DFT results

## Σ3 (112)[1-10] symmetric tilt grain boundary of CsCl-structured NiAl with F in interstitial sites, boundary loaded with 2.49 solute atoms per nm²
PBEsol + Landauer transport results
remark: the same calculation in r2SCAN missed its lab check on pure metals' clean boundaries; the solute changed the boundary's structure; may not be converged
ΔγGB (specific resistance change from the clean GB): 0.138 fΩ m²
Sharvin-corrected specific resistance: 0.419 fΩ m²
electron reflection coefficient R (mean): 30.5 %
Landauer conductance per unit cross-sectional area: 0.7292 ×10¹⁵ S/m²

## C interstitial at the asymmetric Σ75 (3 -4 0)/(2 -11 10) grain boundary in bcc Mo (52.2°), MLIP stability rank 26/140 (rank 1 most stable), solute coverage 0.67 atoms/nm²
LAK + Landauer transport results
remark: the same calculation in r2SCAN missed its lab check on pure metals' clean boundaries
ΔγGB (specific resistance change from the clean GB): 0.012 fΩ m²
Sharvin-corrected specific resistance: 1.01 fΩ m²
mean reflection coefficient for electrons arriving from the (3 -4 0) grain: 53.8 %
mean reflection coefficient for electrons arriving from the (2 -11 10) grain: 53.1 %
Landauer conductance per unit cross-sectional area: 0.5288 ×10¹⁵ S/m²

## C atom in an interstitial site of the asymmetric 86° (8 -9 1 5)/(4 -3 -1 -15) GB in hcp Ru, MLIP stability rank 53/84 (rank 1 most stable), solute coverage 0.97 atoms/nm²
PBEsol + Landauer transport results
remark: the same calculation in r2SCAN missed its lab check on pure metals' clean boundaries
ΔγGB (specific resistance change from the clean GB): 0.018 fΩ m²
Sharvin-corrected specific resistance: 0.833 fΩ m²
mean reflection coefficient for electrons arriving from the (8 -9 1 5) grain: 54.7 %
mean reflection coefficient for electrons arriving from the (4 -3 -1 -15) grain: 60.5 %
Landauer conductance per unit cross-sectional area: 0.6916 ×10¹⁵ S/m²

## S substituting for Al at the Σ5 (310)[001] symmetric tilt grain boundary in L12 Al3Sc, 0.95 solute atoms per nm²
LAK + Landauer transport results
remark: the same calculation in r2SCAN missed its lab check on pure metals' clean boundaries; may not be converged
ΔγGB (specific resistance change from the clean GB): 0.33 fΩ m²
Sharvin-corrected specific resistance: 2.14 fΩ m²
electron reflection coefficient R (mean): 55.3 %
Landauer conductance per unit cross-sectional area: 0.2580 ×10¹⁵ S/m²

## Ru substituting for Al at the asymmetric 35.4° grain boundary (1 -4 1)/(-11 -4 5) (Σ27) in CsCl-type RuAl, lowest arrangement found, 1.77 antisite atoms per nm²
PBEsol + Landauer transport results
remark: the same calculation in r2SCAN missed its lab check on pure metals' clean boundaries; includes any change in the boundary's own structure; without spin, though a magnetic state lies lower
ΔγGB (specific resistance change from the clean GB): 0.19 fΩ m²

## C solute at the fcc Cu Σ3 (112)[1-10] STGB, interstitial dopant, areal concentration 6.39×10¹⁸ m⁻²
PBEsol + Landauer transport results
remark: the same calculation in r2SCAN missed its lab check on pure metals' clean boundaries; the solute changed the boundary's structure; may not be converged
ΔγGB (specific resistance change from the clean GB): 0.459 fΩ m²
Sharvin-corrected specific resistance: 0.563 fΩ m²
electron reflection coefficient R (mean): 38.8 %
Landauer conductance per unit cross-sectional area: 0.6901 ×10¹⁵ S/m²

## C interstitial at the asymmetric Σ27 (1 -4 1)/(-11 -4 5) grain boundary in bcc W (θ = 35.4°), MLIP stability rank 1/77 (rank 1 most stable), solute coverage 0.78 atoms/nm²
r2SCAN + Landauer transport results
remark: this method missed its lab check on pure metals' clean boundaries; the solute changed the boundary's structure
ΔγGB (specific resistance change from the clean GB): 0.087 fΩ m²
Sharvin-corrected specific resistance: 1.54 fΩ m²
mean reflection coefficient for electrons arriving from the (1 -4 1) grain: 57.4 %
mean reflection coefficient for electrons arriving from the (-11 -4 5) grain: 56.3 %
Landauer conductance per unit cross-sectional area: 0.3694 ×10¹⁵ S/m²

## F impurity in the coherent twin boundary (Σ3 [1-10](111) symmetric tilt) of FCC Rh, Rh-site substitution, solute areal density 3.2 nm⁻²
LAK + Landauer transport results
remark: the same calculation in r2SCAN missed its lab check on pure metals' clean boundaries; may not be converged
ΔγGB (specific resistance change from the clean GB): 0.225 fΩ m²
Sharvin-corrected specific resistance: 0.292 fΩ m²
electron reflection coefficient R (mean): 39.5 %
Landauer conductance per unit cross-sectional area: 1.352 ×10¹⁵ S/m²